Calculated properties

Q: What does r2SCAN+rVV10 give for a (11-20)-oriented Cu3 Ni1 Si2 Sr2 surface (space group No. 156) (8.1-Å-thick slab)?
A: The near-Fermi-level density of states (DOS, window half-width ≈ 0.2 eV) is 0.449 states/eV per atom.